Simulation summary

Formula; Space group; System; Method; Result
Hg2Ge2PAs3; C2; ordering with C2 symmetry, 42% of pairs unlike; SevenNet-l3i5 (machine-learned potential); "shear modulus (Hill average) 18.26 GPa; Young's modulus (Hill average) 49.61 GPa; highest zone-centre vibration of the computed cell 301.5 cm⁻¹; energy relative to the C2 order with 50% unlike pairs 3.550 meV/atom; Poisson's ratio (Hill average) 0.358; longitudinal speed of sound in a polycrystal 3.579 km/s"
Nb3Ba4LiO12; Im-3m; -; PBEsol; "shear modulus (Hill average) 83.60 GPa; Young's modulus (Hill average) 207.2 GPa; elastic constant C11 239.5 GPa; elastic constant C12 79.05 GPa; elastic constant C44 85.91 GPa"
PtHf2Se6; R-3; -; rev-vdW-DF2; "shear modulus (Hill average) 16.69 GPa; Young's modulus (Hill average) 42.55 GPa; elastic constant C11 86.36 GPa; elastic constant C12 32.15 GPa; elastic constant C13 13.09 GPa"
Co2Fe2Mn; Fmm2; -; MEAM (force field); "shear modulus (Hill average) 63.32 GPa; Young's modulus (Hill average) 170.8 GPa; Poisson's ratio (Hill average) 0.349; longitudinal speed of sound in a polycrystal 5.771 km/s; transverse speed of sound in a polycrystal 2.780 km/s; elastic Debye temperature 411.8 K"